Within r2SCAN+rVV10, RbIF2 (space group C2/m) is found to have a magnetic moment of 0.00 μB per atom.
PdGeO3 (space group Pmma) was studied in r2SCAN+rVV10, where its magnetic moment equals 0.00 μB per atom.
Within r²SCAN, CaAu2Zn3 (space group P6/mmm) is found to have a magnetic moment of 0.00 μB per atom.
Within r²SCAN, GaB2P3O12 (space group C2) is found to have a magnetic moment of 0.00 μB per atom.
Within r²SCAN, Ni3SnSbS2 (space group R-3m) is found to have a magnetic moment of 0.00 μB per atom.
Within r2SCAN+rVV10, NaBiSn2Te4 (space group R-3m) is found to have a magnetic moment of 0.00 μB per atom.
Within r2SCAN+rVV10, HgAs2O6 (space group P63/mcm) is found to have a magnetic moment of 0.00 μB per atom.
Within r²SCAN, YThCTe (space group R3m) is found to have a magnetic moment of 0.00 μB per atom.
CuHg (space group Pnma) was studied in r²SCAN, where its magnetic moment equals 0.00 μB per atom.
YPd2Al (space group Fm-3m) was studied in r²SCAN, where its magnetic moment equals 0.00 μB per atom.
Within r2SCAN+rVV10, CaSbSe2I (space group C2/m) is found to have a magnetic moment of 0.00 μB per atom.
Within r2SCAN+rVV10, SbF3 (space group C2) is found to have a magnetic moment of 0.00 μB per atom.
La2MoO6 (space group I-42m) was studied in r²SCAN, where its magnetic moment equals 0.00 μB per atom.
Within r²SCAN, RbAuH2 (space group I4/mcm) is found to have a magnetic moment of 0.00 μB per atom.
Within r²SCAN, CaSn2S3 (space group P-3m1) is found to have a magnetic moment of 0.00 μB per atom.
Within r²SCAN, NaLi2Si (space group R-3m) is found to have a magnetic moment of 0.00 μB per atom.